Computed values

We ran RPBE//r²SCAN+rVV10 on the etch step (*O)Si(OH)3 + H3PO4(g) → *OH + Si(OH)3(OPO(OH)2)(g) (H3PO4 breaking the last Si-O back bond; once the site has reacted with 2 H2O) on OH-functionalized amorphous SiO2 at 4.1 OH/nm² (scission of the 1.63 Å bond at the Si with starting Si-O bonds of 1.61, 1.61, 1.63 and 1.65 Å, in-plane cell area 1.45 nm²) (remark: r2SCAN+rVV10 missed its lab check on barriers; a higher saddle may lie on the way; one patch of a glass that a learned potential made; one site of one small amorphous model; the surface is metastable, as it has a lower form) and found that its activation barrier (from the adsorbed state) is 2.52 eV, its transition-state energy (relative to the separated reactants) is 2.17 eV, its reverse barrier (from the adsorbed products) is 1.88 eV and its overall barrier (largest rise from any state to a later one, desorption included) is 2.52 eV.
When the etch step Cl2(g) → Cl (held as an anion, near the surface but with no covalent bond to it) + Cl (on the site's own Si and its neighbour Si), with the surface's Si-Si (the named bond) parted (the first reaction of Cl2 near the Si-Si dimer bond of (*Si)2(*SiCl)SiCl) on dimer-reconstructed Si(100)-(2×1) surface with each dimer atom capped by one Cl (lateral cell area of 1.18 nm²) is calculated with HSE06-D3(BJ)//r²SCAN+rVV10 (remark: r2SCAN+rVV10 missed its lab check on barriers; another bond may react more easily), the activation barrier (from the adsorbed state) is 0.79 eV, the transition-state energy (relative to the separated reactants) is 0.60 eV, the reverse barrier is 0.64 eV and the overall barrier (largest rise from any state to a later one) is 0.79 eV.
We ran r²SCAN+rVV10 on the reaction Mo(CO)5* + H2 → Mo(CO)5(H2) (which leaves the surface) on amorphous TiO2 surface model with OH at 4.1 nm⁻² and a bound Mo(CO)5 species produced from Mo(CO)6 with loss of CO (lateral cell area: 1.46 nm²) (remark: not checked against measurements; one patch of a glass that a learned potential made) and found that its activation barrier (from the adsorbed state) is 0.74 eV, its transition-state energy (relative to the separated reactants) is 0.67 eV, its reaction energy (from the separated reactants to the adsorbed products) is 0.17 eV, its reaction energy (from the separated reactants to the separated products) is 0.88 eV and its desorption energy of the gaseous product is 0.71 eV.
We ran ωB97M-V//r²SCAN+rVV10 on the reaction HfCp2Cl2 → HfC10H10Cl* + Cl* (HfCp2Cl2 = dichlorobis(cyclopentadienyl)hafnium) on a-Ta2O5 with an OH site density of 4.7 sites/nm² (lateral cell area: 1.27 nm²) (remark: r2SCAN+rVV10 missed its lab check on barriers; one patch of a glass that a learned potential made; the slab has a lower form) and found that its activation barrier (from the adsorbed state) is 0.71 eV and its transition-state energy (relative to the separated reactants) is -0.89 eV.
We ran ωB97M-V//r²SCAN+rVV10 on the reaction N-ZrCl3* + NH3 → N-ZrCl2(NH2)* + HCl (co-reactant's ligand exchange; following N-H* + ZrCl4 → N-ZrCl3* + HCl; the grafted Zr is bonded to one N and three NH2 of the surface) on β-Si3N4(0001) surface with 6.0 NH2/nm² and 6.0 NH/nm² (1.50 nm² slab cell) (remark: r2SCAN+rVV10 missed its lab check on barriers; the saddle may be that of another motion) and found that its activation barrier (from the adsorbed state) is 1.40 eV, its transition-state energy (relative to the separated reactants) is 0.90 eV, its reverse barrier (from an intermediate) is 1.01 eV and its overall barrier (largest rise from any state to a later one, desorption included) is 1.79 eV.
We ran HSE06-D3(BJ)//r²SCAN+rVV10 with a ωB97M-V cluster correction on the etch step (*Ge)SiH2F + H2O(g) → *GeH + SiH2F(OH)(g) (H2O breaking the last Si-Ge back bond) on Ge(111):H (1 H per top Ge) (periodic slab with a lateral area of 1.25 nm²) (remark: r2SCAN+rVV10 missed its lab check on barriers) and found that its activation barrier (from the adsorbed state) is 1.16 eV, its transition-state energy (relative to the separated reactants) is 0.86 eV, its reverse barrier (from the adsorbed products) is 1.83 eV and its overall barrier (largest rise from any state to a later one, desorption included) is 1.16 eV.
When the reaction AsH3(g) → AsH2* + H* (dissociative adsorption) at the two atoms of one dimer (bare Si and bare Si) on clean Ge(001)-2×1 whose outermost atomic layer is Si (2.56 nm² slab cell) is calculated with HSE06-D3(BJ)//r²SCAN+rVV10 (remark: r2SCAN+rVV10 missed its lab check on barriers), the activation barrier (from the adsorbed state) is 0.57 eV, the transition-state energy (relative to the separated reactants) is -0.56 eV and the reverse barrier is 2.03 eV.
We ran HSE06-D3(BJ)//r²SCAN+rVV10 on the reaction BuCCH → C6H9* + H* (by C-H scission; BuCCH = 1-hexyne) on a-HfO2 with an OH site density of 6.7 sites/nm² (lateral cell area: 1.19 nm²) (remark: r2SCAN+rVV10 missed its lab check on barriers; one patch of a glass that a learned potential made) and found that its activation barrier (from the adsorbed state) is 1.08 eV and its transition-state energy (relative to the separated reactants) is -0.06 eV.
We ran r²SCAN+rVV10 on the reaction O-H* + ZnMe2 → O-ZnMe* + CH4 (first ligand exchange) on hydroxylated bixbyite In2O3(111), with 3.4 bridging OH per nm² (1.78 nm² cell) (remark: this method missed its lab check on barriers) and found that its activation barrier (from an intermediate) is 0.85 eV, its transition-state energy (relative to the separated reactants) is -0.28 eV, its reverse barrier (from the adsorbed products) is 0.80 eV and its overall barrier (largest rise from any state to a later one, desorption included) is 0.85 eV.
We ran RPBE//r²SCAN+rVV10 on the reaction SiH3(NiPr2) → SiH3* + NiPr2* (dissociative adsorption) on bare Mo(110) (1.12 nm² cell) (remark: r2SCAN+rVV10 missed its lab check on barriers; a lower path may exist) and found that its activation barrier (from the adsorbed state) is 0.43 eV, its transition-state energy (relative to the separated reactants) is -0.46 eV and its reverse barrier is 0.44 eV.
When the reaction N-H* + AsH3 → N-AsH2* + H2 on amorphous Si2N2O substrate exposing 1.7 NH2, 3.4 OH and 3.4 NH sites per square nanometer (lateral cell area: 1.18 nm²) is calculated with optB88-vdW//r²SCAN+rVV10 (remark: r2SCAN+rVV10 missed its lab check on barriers; its edge-sharing tetrahedra may be unusually reactive; one patch of a glass that a learned potential made; the slab has a lower form), the activation barrier (from the adsorbed state) is 2.06 eV and the transition-state energy (relative to the separated reactants) is 1.71 eV.
When the reaction RuO3(OH)* + H2 → (RuO3(OH)·H2)* (with its H-H bond parted) on Cu2O(100) with 5.6 bridging OH per nm² (a model of copper's native oxide), carrying the product of O-H* + RuO4 → O-RuO3(OH)* (lateral cell area: 1.43 nm²) is calculated with HSE06-D3(BJ)//r²SCAN+rVV10 (remark: not checked against measurements; the precursor's own reaction is doubtful), the activation barrier (from the adsorbed state) is 1.10 eV, the transition-state energy (relative to the separated reactants) is 0.99 eV and the reaction energy (from the separated reactants to the adsorbed products) is -2.68 eV.
We ran HSE06-D3(BJ)//r²SCAN+rVV10 on the reaction SiH2Cl2(g) → SiHCl2* + H* (dissociative adsorption) at the two atoms of one dimer (bare Ge and bare Ge) on bare Ge0.875Sn0.125(001)-2×1 surface, epitaxially strained to germanium (−1.9%) (2.56 nm² slab cell) (remark: r2SCAN+rVV10 missed its lab check on barriers; one random arrangement of the alloy) and found that its activation barrier (from the adsorbed state) is 0.61 eV, its transition-state energy (relative to the separated reactants) is 0.02 eV, its reverse barrier is 1.78 eV and its overall barrier (largest rise from any state to a later one) is 0.61 eV.
We ran HSE06-D3(BJ)//r²SCAN+rVV10 on the etch step Br2(g) → Br (on 1 Al) + Br (on 1 O) (Br2 breaking its Br-Br bond) on adsorbate-free (0001) surface of alpha-phase Al2O3 (periodic slab with a lateral area of 1.37 nm²) (remark: not checked against measurements) and found that its activation barrier (from the adsorbed state) is 0.37 eV, its transition-state energy (relative to the separated reactants) is -0.37 eV and its reverse barrier (from the adsorbed state) is 0.28 eV.